* cubic Sc₂O₃, Beᵢ diffusion, path: the lowest for long-range travel, charge +2: r²SCAN (remark: not checked against measurements) lowest principal value of the saddle's elastic dipole less the ground state's orientation average (positive if it expands the crystal) -12.6 eV, middle principal value of the saddle's elastic dipole less the ground state's orientation average (positive if it expands the crystal) -3.8 eV, highest principal value of the saddle's elastic dipole less the ground state's orientation average (positive if it expands the crystal) -1.6 eV
* YAl3N4 in Cm, Au on Y's site, an ordered alloy: HSE06 distance from the Au atom to its nearest neighbour, N (charge -2) 2.08 Å, displacement of the Au atom from the lattice site (charge -2) 0.53 Å
* bare Ni(111), ordered monolayer of the thiol C11H24OS (R-SH → RS* + ½ H2, R = 11-hydroxyundecyl), 5.5 molecules per nm², 2 per cell: rev-vdW-DF2 (remark: this kind of calculation missed its lab check) monolayer thickness (from the uncoated surface's top atom to the molecules', not counting H) 15.8 Å
* B diffusion along the coincidence interface of Cu(111) with Ta-terminated WC-type TaN(0001), matched at 4:3 surface cells, rotated by 30°, TaN strained by -0.6% and -0.6%: PBEsol (remark: the same calculation in r2SCAN missed its lab check; an idealized interface) energy of the substitutional B above the most stable state of B there 0.20 eV, energy of the interstitial B above the most stable state of B there 0.00 eV
* germanium-doped Hf₀.₂₅Zr₀.₇₅O₂ in the polar Pca2_1 phase, Ge on 3.12% of cation sites, stress-free, one quasi-random Zr24Hf7GeO64 cell, uniform polarization reversal with the polar and spacer layers swapping roles: r²SCAN+rVV10 (remark: this method missed its lab check; another path to the same state is lower; real films switch at far lower fields) intrinsic coercive field from the path's steepest slope (forward) 13.8 MV/cm, intrinsic coercive field from the path's steepest slope (backward) 14.1 MV/cm
* orthorhombic TiSi in #62, Nbᵢ diffusion, axes b < c < a: optB86b-vdW on r²SCAN geometries (remark: not checked against measurements; a lower path may be missing) migration barrier (within the (100) plane) 1.47 eV, migration barrier (in all three dimensions) 1.50 eV, solution energy at the highest saddle (against bulk Nb) 6.56 eV, migration barrier as a true interstitial, never resting on a host atom's site 0.80 eV
* amorphous In-Ga oxide (In:Ga = 1:5), O atom (bonded to 1 In and 2 Ga at 1.81 to 2.14 Å), defect-free, quenched sample 3: LAK on r²SCAN geometries (remark: such values missed their lab check; a learned potential made the glass) quadrupole coupling C_Q of ¹⁷O 4.52 MHz
* oxygen vacancy near the Si₂N₂O/Si(001) interface, 0.3 Å into the amorphous Si2N2O from interface 1, at a site bonded to 2 Si: HSE06 (remark: one site in one model; a metastable level; the carrier is trapped on other atoms nearby; not converged with the cell's size; this method missed its lab check) transition level above valence band of Si (+2/+1) 0.40 eV, transition level below conduction band of Si (+2/+1) 0.73 eV, transition level above valence band of amorphous Si2N2O (+2/+1) 1.91 eV, transition level below conduction band of amorphous Si2N2O (+2/+1) 3.10 eV
* gas-phase reaction Cu(acac) + H₂O → CuH(acac)(OH), acac: acetylacetonate: ωB97X-D3(BJ) activation entropy at 298 K and 1 bar (from separated reactants, singlet path) -142.2 J/(mol K), zero-point contribution to the activation enthalpy (from separated reactants, singlet path) -1.7 kJ/mol
* InMe3 adsorbed on GaAs(110), with one OH on each top Ga and one H on each top As, coverage 0.74 per nm², intact: RPBE-D3//r²SCAN+rVV10 (remark: not checked against measurements; the surface is metastable, as it has a lower form; at best metastable, as a reacted form is lower in r2SCAN+rVV10) adsorption energy (negative if bound) -0.89 eV
* amorphous InGaZnO₄ with a low mass density of 5.53 g cm⁻³, O atom (bonded to 1 In and 2 Ga; 3.09 Å from the defect) (the lower in shift of 2 such) at an O vacancy with one H 2.7 Å away (charge -1; as H on metal; the missing O was bonded to 1 Ga and 2 Zn; the metals nearest to the vacant site are Ga at 1.4 Å, Zn at 1.8 Å, Ga at 2.9 Å, Zn at 3.4 Å and Ga at 3.7 Å): r²SCAN (remark: not checked against measurements; a learned potential made the glass; metals trap two of the electrons, and in HSE06 such forms are almost never as stable as charge +1; without the cell's charged background, about 0.2 eV higher per unit of positive charge; with the core hole its sign may differ) initial-state O 1s binding-energy shift (relative to its element's mean in the defect-free film) -0.54 eV, initial-state O 1s binding-energy shift (relative to the same atom without the defect) -0.40 eV
* fluorinated m-HfO₂(1̄11) slab with F coverage of 18.3 nm⁻², one impact of a neutral 25 eV Ar atom, incident at 55° from the normal, on a line that passes 1.61 Å from F 1.2 Å above the top and 1.79 Å from F 0.3 Å above the top, slab at 0 K: r²SCAN+rVV10 on r²SCAN geometries (remark: not checked against measurements; one trajectory, not a mean; too near zero to tell its sign) lasting energy change (of the relaxed slab and whatever left it, at rest, over the untouched slab and the free projectile) 0.02 eV
* gas-phase ligand exchange between TiH₃Br and SiH₄ to form TiH₄ and SiH₃Br: r²SCAN-D4//ωB97X-D3(BJ) (remark: not checked against measurements) reaction enthalpy at 298 K 137.5 kJ/mol
* BH₂ on Ru(0001) with 6.9 preadsorbed Cl atoms per nm², 1.02 nm² cell: rev-vdW-DF2 shortest bond from adsorbate B to surface Ru 2.12 Å, shortest bond from adsorbate H to surface Ru 1.71 Å, longest B-H bond length within the adsorbate 1.39 Å
* the gas-phase oxidative addition RuCl2(CO)2 + SiH2Cl2 → Ru(SiH2Cl)Cl3(CO)2: ωB97X-V (remark: a species has a lower, rearranged form; a species is a high-lying triplet, not what would really form) Si-Cl distance (broken bond, in the product) 3.27 Å, Si-Cl Mayer bond order (broken bond, in the product) 0.00, Ru-Si distance (new bond in the product) 2.40 Å, Ru-Si Mayer bond order (new bond in the product) 0.82, Ru-Cl distance (new bond in the product) 2.25 Å, Ru-Cl Mayer bond order (new bond in the product) 1.12
* a-Ga-Zn-O (cation ratio Ga:Zn = 1:5), Zn atom (bonded to 4 O; 3.78 Å from the defect) (the lower in coupling of 2 such) at an O vacancy (charge +2; the missing O was bonded to 1 Ga and 2 Zn; nearest metals Zn at 2.0 Å, Zn at 2.7 Å, Ga at 2.7 Å, Zn at 2.8 Å and Zn at 3.0 Å): r²SCAN (remark: such values missed their lab check; a learned potential made the glass; includes a lasting rearrangement of the glass) quadrupole coupling C_Q of ⁶⁷Zn -34.8 MHz, field-gradient asymmetry η 0.78